Task: estimate the HSE06 ΔSCF result for an O atom (bonded to 2 Si at 1.59 Å with an angle of 167°; 5.8 Å into the amorphous SiO2 from the interface) in a stack of SiO2/Si(001) (biaxial strain: 1.5%, compressive) (remark: atoms' shifts narrowly missed their lab check; one small model of the interface).
Answer: ΔBE(O 1s) vs. the amorphous SiO2 interior mean -0.10 eV

Task: estimate the HSE06 ΔSCF result for an O atom (bonded to 3 Al at 1.78 to 1.91 Å; 5.5 Å into the amorphous Al2O3 from the interface) in a stack of a-HfO2 on a-Al2O3 (remark: atoms' shifts narrowly missed their lab check; one small model of the interface; the band offset between the layers probably has the wrong sign).
Answer: ΔBE(O 1s) vs. the amorphous HfO2 interior mean 0.87 eV

Task: estimate the r2SCAN ΔSCF on HSE06 geometries result for an O atom (bonded to 3 Al at 1.78 to 1.94 Å; 3.5 Å from the defect's centre; 3.7 Å into the amorphous Al2O3 from the interface) at an O vacancy (charge 0; 4.4 Å into the amorphous Al2O3 from the interface) in a stack of a-Al2O3 on a-SiO2 (remark: atoms' shifts narrowly missed their lab check; one small model of the interface; includes a wider rearrangement of the stack; atoms move off their sites).
Answer: ΔBE (O 1s, same atom, with defect minus without) 0.15 eV

Task: estimate the r2SCAN ΔSCF result for Cd incorporated on the Zn sublattice in ZnO (charge 0, atom: O with 3 Zn at 1.95 to 1.96 Å and 1 Cd at 2.16 Å, 2.2 Å from the defect) (remark: such values missed their lab check).
Answer: O 1s core-level binding energy shift from the defect-free crystal -0.19 eV, initial-state term of ΔEB(O 1s) (defective minus perfect crystal) -0.11 eV and final-state term of the O 1s CLS (referenced to the defect-free bulk) -0.08 eV

Task: estimate the r2SCAN ΔSCF result for Hg incorporated on the Ga sublattice in monoclinic InGaZnO4 (P2/m, #10) (Ga and Zn ordered in rows, charge -1, atom: O with 1 Ga at 1.83 Å, 2 Zn at 1.92 to 2.12 Å and 1 Hg at 2.27 Å, 2.3 Å from the defect) (remark: such values missed their lab check).
Answer: O 1s BE shift referenced to the same crystallographic site in the pristine host -1.00 eV, O 1s core-level binding energy shift relative to the average over O sites in the perfect crystal -0.73 eV, initial-state term of ΔEB(O 1s) (defective minus perfect crystal, same site) -0.75 eV and final-state relaxation contribution to the O 1s BE shift from the perfect-lattice value at the same site -0.25 eV

Task: estimate the HSE06 ΔSCF on r2SCAN+rVV10 geometries result for an O atom (in C6H20HfN3O3Sn; bonded to H and Hf; one of 2 alike) of the adsorbed product of the step Hf-O-H* + Sn(NMe2)4 → Hf-O-Sn(NMe2)3* + HNMe2 (earlier: HfCl4 binds at O-H and loses Cl as HCl, then H2O replaces the grafted group's Cl with OH, releasing HCl (three times)) on hydroxylated α-cristobalite SiO2(101) (single silanols, 4.9 OH/nm²) (at a coverage of 0.61/nm²) (remark: not checked against measurements; the product may have lower forms).
Answer: O 1s CLS relative to O coordinated to 2 H in an isolated H2O molecule -2.52 eV

Task: estimate the r2SCAN ΔSCF on r2SCAN+rVV10 geometries result for an O atom (in C2F3O; bonded to C, and to Si of the surface) of reacted CF3COOH (split into OH (on Si) and C2F3O (on Ni and Si)) on bare NiSi(010), in the setting Pnma, whose b is the shortest axis (coverage 0.89 per nm²) (remark: not checked against measurements; the thin slab distorts; the surface is metastable, as it has a lower form; other products may be lower).
Answer: ΔBE(O 1s) vs. O bonded to C in CF3COOH(g) (adsorbate-free surface work function Φ added) -3.44 eV, initial-state contribution to the O 1s core-level shift relative to O bonded to C in gas-phase CF3COOH, with the work function of the adsorbate-free surface added 0.18 eV and core-hole screening part of the O 1s CLS relative to O bonded to C in an isolated CF3COOH molecule, with the pre-adsorption surface work function added to the binding energy -3.62 eV

Task: estimate the HSE06 ΔSCF on r2SCAN geometries result for an O atom (neighbours Ga at 1.81 Å (which has 4 O), In at 2.15 Å (6 O), In at 2.16 Å (4 O); 2.86 Å from the defect) at an O vacancy holding one H (charge -1; as H on metal; the missing O was bonded to 2 In, 1 Ga and 1 Zn; nearest metals Ga at 2.1 Å, In at 2.1 Å, Zn at 2.4 Å, In at 2.5 Å and In at 3.6 Å) in amorphous phase of In-Ga-Zn-O with 3:2:1 cation stoichiometry (remark: not checked against measurements; a learned potential made the glass; metals trap two of the electrons, and in HSE06 such forms are almost never as stable as charge +1; includes a lasting rearrangement of the glass; without the cell's charged background, about 0.2 eV higher per unit of positive charge).
Answer: EB(O 1s) − ⟨EB(O 1s, defect-free film)⟩ -0.56 eV

Q: What does r2SCAN ΔSCF give for an O atom (bonded to 2 Si at 1.62 to 1.67 Å with an angle of 127°; 2.6 Å from the defect's centre; 4.1 Å into the amorphous SiO2 from the electrode's outer plane) at an O vacancy (3.8 Å into the amorphous SiO2 from the electrode's outer plane) in a stack of amorphous SiO2 film with Ru(0001) top and bottom electrodes and 1.1 × 10¹⁴ cm⁻² of extra oxygen (remark: atoms' shifts narrowly missed their lab check; one small model of the interface)?
A: The ΔBE (O 1s, same atom, with defect minus without) is -0.43 eV.

Task: estimate the r2SCAN ΔSCF result for an O vacancy in c-In2O3 (charge +2, atom: O with 4 In at 2.13 to 2.33 Å, 2.6 Å from the defect) (remark: such values missed their lab check).
Answer: O 1s core-level binding energy shift from the defect-free crystal 1.13 eV, initial-state term of ΔEB(O 1s) (defective minus perfect crystal) 1.29 eV and final-state term of the O 1s CLS (referenced to the defect-free bulk) -0.16 eV

Q: What does RPBE ΔSCF on r2SCAN+rVV10 geometries give for an O atom (bonded to N, and to W of the surface) of intact adsorbed NO on bare W(110) (coverage 0.88 per nm²) (remark: not checked against measurements; at best metastable, as a reacted form is lower)?
A: The work-function-corrected O 1s binding energy shift vs. O with 2 bonded H neighbours in H2O vapour (Φ of the adsorbate-free surface added) is -4.39 eV.

Q: What does PBEsol ΔSCF on HSE06 geometries give for an O atom (bonded to 1 Hf at 1.98 Å and 2 In at 2.10 to 2.21 Å; 0.4 Å into the InP from the interface) in a stack of HfO2/In-terminated InP(001) (remark: atoms' shifts narrowly missed their lab check; one small model of the interface; includes this model's interface dipole)?
A: The ΔBE(O 1s) vs. the amorphous HfO2 interior mean is -0.43 eV, the O 1s binding-energy shift in the initial-state approximation, referenced to the mean line inside the amorphous HfO2 layer is -0.04 eV and the screening contribution to the O 1s binding energy shift relative to the average in the amorphous HfO2 interior is -0.39 eV.

Task: estimate the r2SCAN ΔSCF result for an O atom (neighbours In at 2.10 Å (which has 6 O), In at 2.11 Å (5 O), Zn at 2.14 Å (4 O), In at 2.18 Å (4 O); 2.7 Å from the defect) at an O vacancy (charge 0; the missing O was bonded to 3 In and 1 Zn; nearest metals Zn at 1.9 Å, In at 2.0 Å, In at 2.1 Å, In at 2.3 Å and In at 3.7 Å) in amorphous phase of In-Ga-Zn-O with 4:1:1 cation stoichiometry (remark: not checked against measurements; a learned potential made the glass; it may ionize in a larger cell).
Answer: EB(O 1s) − ⟨EB(O 1s, defect-free film)⟩ 0.15 eV

Q: What does r2SCAN ΔSCF give for an O atom (neighbours Zn at 2.08 Å (which has 4 O), In at 2.11 Å (5 O), In at 2.23 Å (6 O), In at 2.25 Å (5 O)) in amorphous InZnO_x (In/Zn = 1/1) (sample 2, generated by quenching, no defect introduced) (remark: not checked against measurements; a learned potential made the glass)?
A: The EB(O 1s) − ⟨EB(O 1s, defect-free film)⟩ is 0.36 eV.

Q: What does LAK ΔSCF on r2SCAN geometries give for an O atom (neighbours Ga at 1.84 Å (which has 4 O), Ga at 1.87 Å (5 O), Zn at 2.08 Å (4 O), Zn at 2.17 Å (5 O); 2.47 Å from the defect) at an O vacancy (charge +2; the missing O was bonded to 3 Ga; nearest metals Ga at 2.4 Å, Ga at 2.5 Å, Ga at 2.6 Å, Ga at 2.8 Å and Zn at 3.0 Å) in amorphous Ga-Zn oxide (Ga:Zn = 2:1) (remark: not checked against measurements; a learned potential made the glass; includes a lasting rearrangement of the glass; without the cell's charged background, about 0.2 eV higher per unit of positive charge)?
A: The EB(O 1s) − ⟨EB(O 1s, defect-free film)⟩ is 0.00 eV.

Task: estimate the HSE06 ΔSCF result for an O atom (bonded to 1 Si at 1.64 Å and 2 Ga at 1.96 to 2.25 Å; 0.7 Å into the amorphous SiO2 from the interface at the metal face (0001) of Al0.25Ga0.75N) in a stack of SiO2 on the polar planes of Al0.25Ga0.75N (remark: atoms' shifts narrowly missed their lab check; one small model of the interface).
Answer: ΔBE(O 1s) vs. the amorphous SiO2 interior mean -0.83 eV

Q: What does HSE06 ΔSCF on r2SCAN geometries give for a vacancy of O in Cu2O (Pn-3m) (charge 0, atom: O with 4 Cu at 1.85 to 1.94 Å, 3.4 Å from the defect) (remark: such values missed their lab check)?
A: The O 1s core-level binding energy shift from the defect-free crystal is -0.32 eV.

Task: estimate the LAK ΔSCF on r2SCAN geometries result for an O atom (neighbours Zn at 1.96 Å (which has 4 O), Zn at 2.00 Å (5 O), In at 2.16 Å (6 O), In at 2.18 Å (6 O)) in amorphous InZnO_x (In/Zn = 1/5) (sample 1, generated by quenching, no defect introduced) (remark: not checked against measurements; a learned potential made the glass).
Answer: EB(O 1s) − ⟨EB(O 1s, defect-free film)⟩ -0.27 eV

Q: What does r2SCAN ΔSCF on HSE06 geometries give for an O atom (bonded to 2 Si at 1.70 to 1.78 Å and 1 Al at 1.98 Å; 0.7 Å into the amorphous Si3N4 from the interface) in a stack of a-Al2O3 on a-Si3N4 (remark: atoms' shifts narrowly missed their lab check; one small model of the interface; the band offset between the layers probably has the wrong sign)?
A: The ΔBE(O 1s) vs. the amorphous Al2O3 interior mean is 1.54 eV.

Task: estimate the HSE06 ΔSCF on r2SCAN geometries result for Be incorporated on the Al sublattice in sapphire (Al2O3) (charge -1, atom: O with 1 Be at 1.63 Å and 3 Al at 1.85 to 1.97 Å, 1.6 Å from the defect) (remark: such values missed their lab check).
Answer: O 1s core-level binding energy shift from the defect-free crystal -0.33 eV

Task: estimate the HSE06 ΔSCF on r2SCAN geometries result for Zn incorporated on the Zr sublattice in m-ZrO2 (charge -2, atom: O with 2 Zr at 1.99 to 2.01 Å and 1 Zn at 2.20 Å, 2.2 Å from the defect) (remark: such values missed their lab check).
Answer: O 1s BE shift referenced to the same crystallographic site in the pristine host -0.83 eV and O 1s core-level binding energy shift relative to the average over O sites in the perfect crystal -1.08 eV

Task: estimate the PBEsol ΔSCF on r2SCAN+rVV10 geometries result for an O atom (in OH; bonded to H, and to 3 Ru of the surface) of the adsorbed product of the step H2O → OH* + H* (H2O dissociates at a bond to H) on bare Ru(0001) (coverage 0.99 per nm²) (remark: not checked against measurements; the product may have lower forms).
Answer: work-function-corrected O 1s binding energy shift vs. O with 2 bonded H neighbours in H2O vapour (Φ of the adsorbate-free surface added) -3.11 eV

Q: What does PBEsol ΔSCF on HSE06 geometries give for an O atom (bonded to 3 Al at 1.74 to 1.84 Å; 2.8 Å from the defect's centre; 5.1 Å into the amorphous Al2O3 from the interface at the Ga face (0001) of Al0.25Ga0.75N) at an O vacancy (charge 0; 3.2 Å into the amorphous Al2O3 from the interface at the N face (000-1) of Al0.25Ga0.75N) in a stack of Al2O3 on Al0.25Ga0.75N(0001) (remark: atoms' shifts narrowly missed their lab check; one small model of the interface; the glass has partly ordered)?
A: The ΔEB(O 1s) referenced to the average line position inside the a-Al2O3 layer without the defect is 0.13 eV, the O 1s binding energy shift due to initial-state effects, relative to the line averaged over the interior of the amorphous Al2O3 before the defect is introduced is 0.21 eV and the final-state term in ΔEB(O 1s), taking the interior mean of the defect-free amorphous Al2O3 as zero is -0.08 eV.

Task: estimate the HSE06 ΔSCF on r2SCAN geometries result for an O atom (neighbours Ga at 1.84 Å (which has 4 O), Zn at 1.90 Å (3 O), Zn at 2.13 Å (4 O), In at 2.37 Å (6 O); 3.01 Å from the defect) at an O vacancy (charge +2; the missing O was bonded to 1 In, 1 Ga and 1 Zn; nearest metals Zn at 2.4 Å, In at 2.9 Å, Ga at 3.2 Å, Ga at 3.3 Å and Ga at 3.4 Å) in amorphous phase of In-Ga-Zn-O with 1:3:2 cation stoichiometry (remark: not checked against measurements; a learned potential made the glass; without the cell's charged background, about 0.2 eV higher per unit of positive charge).
Answer: EB(O 1s) − ⟨EB(O 1s, defect-free film)⟩ 0.81 eV

Task: estimate the HSE06 ΔSCF result for an added O atom (bonded to 1 H at 0.99 Å, 1 Ga at 1.95 Å and 1 In at 2.25 Å; 4.9 Å into the In0.5Ga0.5As from the interface) at O on As's site with added H (charge 0; 4.4 Å into the In0.5Ga0.5As from the interface) in a stack of Al2O3/As-terminated In0.5Ga0.5As(001) (remark: atoms' shifts narrowly missed their lab check; one small model of the interface; the alloy is an ordered stand-in; includes this model's interface dipole).
Answer: ΔEB(O 1s) referenced to the average line position inside the a-Al2O3 layer without the defect -1.52 eV

Q: What does PBEsol ΔSCF on HSE06 geometries give for an O atom (bonded to 2 Si at 1.64 Å with an angle of 133°; 2.3 Å from the defect's centre; 0.4 Å into the amorphous SiO2 from the interface) at a regular Si-Si bond (charge 0; 1.4 Å into the Si0.75Ge0.25 from the interface) in a stack of SiO2/Si0.75Ge0.25(001) stack with the Si0.75Ge0.25 coherently strained to silicon (remark: atoms' shifts narrowly missed their lab check; one small model of the interface; the alloy is an ordered stand-in; atoms move off their sites)?
A: The ΔBE (O 1s, same atom, with defect minus without) is 0.62 eV, the O 1s core-level shift in the initial-state approximation, with respect to the same atom in the absence of the defect is 0.26 eV and the O 1s chemical shift due to final-state effects, relative to the same atom in the defect-free system is 0.36 eV.

Q: What does RPBE ΔSCF on r2SCAN+rVV10 geometries give for an O atom (bonded to H, and to Si and Co of the surface) of intact adsorbed OH on bare CoSi2(111), ending in a Si-Co-Si trilayer (coverage 0.91 per nm²) (remark: not checked against measurements)?
A: The work-function-corrected O 1s binding energy shift vs. O with 2 bonded H neighbours in H2O vapour (Φ of the adsorbate-free surface added) is -2.89 eV.

Task: estimate the PBEsol ΔSCF on HSE06 geometries result for an O atom (bonded to 3 Hf at 2.00 to 2.20 Å; 3.5 Å from the defect's centre; 4.3 Å into the amorphous HfO2 from the interface) at interstitial H (charge -1; 3.0 Å into the amorphous HfO2 from the interface) in a stack of a-HfO2 on a-SiO2 (remark: atoms' shifts narrowly missed their lab check; one small model of the interface).
Answer: ΔEB(O 1s) referenced to the average line position inside the a-HfO2 layer without the defect -0.57 eV, O 1s binding energy shift due to initial-state effects, relative to the line averaged over the interior of the amorphous HfO2 before the defect is introduced -0.56 eV and final-state term in ΔEB(O 1s), taking the interior mean of the defect-free amorphous HfO2 as zero -0.01 eV

Q: What does PBEsol ΔSCF on r2SCAN geometries give for Ir incorporated on the Hf sublattice in monoclinic HfO2 (charge -1, atom: O with 3 Hf at 2.06 to 2.11 Å, 2.9 Å from the defect) (remark: such values missed their lab check)?
A: The O 1s BE shift referenced to the same crystallographic site in the pristine host is -0.92 eV and the O 1s core-level binding energy shift relative to the average over O sites in the perfect crystal is -0.68 eV.

Task: estimate the r2SCAN ΔSCF result for an O atom (of a hydroxyl; neighbours In at 2.15 Å (which has 6 O), In at 2.19 Å (6 O), In at 2.37 Å (5 O); H at 0.971 Å; 0.97 Å from the defect) at interstitial H (charge +1; as a hydroxyl; nearest metals In at 2.6 Å, In at 2.6 Å, In at 2.7 Å, In at 2.8 Å and Zn at 3.5 Å) in amorphous In-Ga-Zn oxide (In:Ga:Zn = 5:1:6) (remark: a learned potential made the glass; includes a lasting rearrangement of the glass; without the cell's charged background, about 0.2 eV higher per unit of positive charge).
Answer: EB(O 1s) − ⟨EB(O 1s, defect-free film)⟩ 1.81 eV

Q: What does HSE06 ΔSCF on r2SCAN geometries give for an O atom (neighbours Ga at 1.77 Å (which has 4 O), Ga at 1.94 Å (3 O), Ga at 1.95 Å (6 O); 3.23 Å from the defect) at an O vacancy (charge 0; the missing O was bonded to 3 Ga; nearest metals Ga at 1.7 Å, Ga at 1.9 Å, Ga at 3.1 Å, Ga at 3.2 Å and Ga at 3.7 Å) in amorphous form of Ga2O3 (remark: not checked against measurements; a learned potential made the glass; includes a lasting rearrangement of the glass)?
A: The EB(O 1s) − ⟨EB(O 1s, defect-free film)⟩ is -0.89 eV.

Q: What does HSE06 ΔSCF on r2SCAN geometries give for an O atom (neighbours Ga at 1.86 Å (which has 4 O), Ga at 1.88 Å (4 O), Ga at 1.96 Å (3 O); 2.9 Å from the defect) at an O vacancy (charge 0; the missing O was bonded to 3 Ga; nearest metals Ga at 1.4 Å, Ga at 1.5 Å, Ga at 2.3 Å, Ga at 2.7 Å and Ga at 3.4 Å) in amorphous InGaO_x (In/Ga = 1/5) (remark: not checked against measurements; a learned potential made the glass; includes a lasting rearrangement of the glass)?
A: The EB(O 1s) − ⟨EB(O 1s, defect-free film)⟩ is 0.67 eV.